[r2SCAN meta-GGA] Fe1 Na1 O8 Ti3 (#8): magnetic moment per atom = 0.00 Bohr magnetons per atom
[DFT-LDA] Mg4 N4 V1 (#215), under biaxial strain of +2.4% in the (001) plane, other dimensions fixed: magnetic moment per atom = 0.11 Bohr magnetons per atom